DFT results

crystal  symmetry  method  formation energy [eV per atom]
HgSnAsSb  R3m  r2SCAN+D3(BJ)  0.02